Calculated properties

Q: What does DFT-LDA give for R-phase BFO (+2.25% biaxial strain in the (0001) plane)?
A: The max. atomic spin moment ms is 3.560 μ_B.
Experiment gives unstrained BiFeO3 (R3c) an ordered moment of 3.8 μB (for Fe, approximate).

Task: estimate the PBE+U result for Ba3YFeO6 (barium yttrium iron oxide) (space group R-3c, no. 167).
Answer: max. atomic spin moment ms 4.230 μ_B